Formula	System	Method	Remark	Result
reaction Ru(cod)(CO)3* → Ru(cyclo[CCH2CH2CHCHCH2CH2CH])(CO)3* + H* on Ru(0001) precovered with 7.5 O per nm²	1.59 nm² cell, cod: 1,5-cyclooctadiene	r2SCAN+rVV10//rev-vdW-DF2	the same calculation in rev-vdW-DF2 missed its lab check on clean surfaces' barriers; a ligand is bound by another atom than usual	forward activation barrier from the adsorbed reactant 0.66 eV
reaction Ir(EtCp)(chd)* → Ir(chd)* + (EtCp)* on Ir(211)	chd: 1,3-cyclohexadiene	rev-vdW-DF2	this method missed its lab check; an adsorbate's ring lies on the surface, and has nearly left its metal	forward activation barrier from the adsorbed reactant 0.11 eV
SiCl(a) → Cl(a) + Si(a) dissociation step on the Rh(100) facet	-	rev-vdW-DF2	this method missed its lab check	forward activation barrier from the adsorbed reactant 0.76 eV
the reaction Ni(CH2CHCH2)(Cp)* → Ni(CH2CHCH2)* + (Cp)* on Ni/Si-terminated NiSi(111) precovered with 1.9 (Cp) per nm²	1.54 nm² cell	optB88-vdW//rev-vdW-DF2	the same calculation in rev-vdW-DF2 missed its lab check on clean surfaces' barriers; a lower path may have been missed	forward activation barrier from the adsorbed reactant 0.73 eV; E_TS relative to the gas-phase reactant -1.44 eV
Al(N(CH3)2)(EtCp)(ads) → Al(EtCp)(ads) + N(CH3)2(ads) on RuAl(110) (mixed Al/Ru termination)	-	RPBE//rev-vdW-DF2	an adsorbate's ring lies on the surface, and has nearly left its metal	forward activation barrier from the adsorbed reactant 0.72 eV
the reaction SiF3CH3* → SiF2CH3* + F* on Si-terminated HfSi(210) (axes b < c < a)	-	RPBE//rev-vdW-DF2	DFT didn't follow the whole path	forward activation barrier from the adsorbed reactant 0.66 eV; E_TS relative to the gas-phase reactant 0.66 eV
reaction MoO2(acac)2* → MoO(acac)2* + O* on Mo(110) precovered with 4.6 O per nm²	1.75 nm² cell, acac: acetylacetonate	r2SCAN+rVV10//rev-vdW-DF2	the same calculation in rev-vdW-DF2 missed its lab check on clean surfaces' barriers; the barrier may be too high, as the path starts above the reactants' lowest state; the saddle has no imaginary mode on a rigid slab	forward activation barrier from the adsorbed reactant 0.58 eV; E_TS relative to the gas-phase reactant -5.57 eV
reaction Al(CH3CH(CH2)CH3)3* → Al(CH3CH(CH2)CH3)2* + CH3CH(CH2)CH3* on Al/Ni-terminated NiAl(110) precovered with 1.2 iPr-dad per nm²	1.64 nm² cell, iPr-dad: 1,4-diisopropyl-1,4-diazabutadiene	rev-vdW-DF2	this method missed its lab check on clean surfaces' barriers	forward activation barrier from the adsorbed reactant 0.27 eV